DFT results

Mo3InO9 (P6mm, hexagonal), [0001] axis strained uniaxially by +3.6%; GGA-PBEsol; electronic density of states near the Fermi level (within about 0.4 eV): 0.306 states/eV per atom; spin polarisation near the Fermi level: 16.02 %; max. atomic spin moment ms: 0.222 Bohr magnetons; strain-induced change in total energy: 3.290 meV atom⁻¹; tension-positive uniaxial stress: 2.161 GPa
W5S6 (P-31c, trigonal); r²SCAN; electronic density of states near the Fermi level (within about 0.4 eV): 0.527 states/eV per atom
Ba3Sc2HfO9 (P-3m1, trigonal), under biaxial strain of +1% in the (0001) plane; GGA-PBEsol; electronic density of states near the Fermi level (within about 0.4 eV): 0.801 states/eV per atom; strain-induced change in total energy: 1.868 meV atom⁻¹; ⟨σ∥⟩ (tension positive): 2.265 GPa
SnPb8Si3 (P3m1); HSE06; electronic density of states near the Fermi level (within about 0.4 eV): 0.413 states/eV per atom
Pt3BiSb2 (Cmcm, orthorhombic); GGA-PBEsol; electronic density of states near the Fermi level (within about 0.4 eV): 0.454 states/eV per atom
Mn2Pt10AsP (I4/mmm, tetragonal), NM calculation; rMS-RPBEl; electronic density of states near the Fermi level (within about 0.4 eV): 1.087 states/eV per atom
TiRu4Al3 (Cmcm); GGA-PBEsol (remark: doubtful: it relaxed to a cell whose proportions differ from the given one's by over 8%); electronic density of states near the Fermi level (within about 0.4 eV): 0.684 states/eV per atom; relative energy E_rel (reference: I4/mmm ordering): 2.785 meV atom⁻¹
Pt6CoSi7 (P4/mmm, tetragonal); BEEF-vdW; electronic density of states near the Fermi level (within about 0.4 eV): 0.447 states/eV per atom